## La8Ir3Te4S (space group R-3m)
r2SCAN+rVV10 results
electrons per atom (filled shells, La 5d): 2.0
band centre from the Fermi level (filled shells, La 5d): -2.87 eV
electrons per atom (filled shells, La 4f): 0.2
band centre from the Fermi level (filled shells, La 4f): -2.34 eV
electrons per atom (filled shells, Ir 5d): 8.1
band centre from the Fermi level (filled shells, Ir 5d): -2.61 eV

## La2ScIr3Ge4 (space group P-4m2)
r2SCAN results
nearest neighbours (Ir–Ge): 2.48 Å
nearest neighbours (Sc–Ge): 2.69 Å
nearest neighbours (La–Ge): 3.27 Å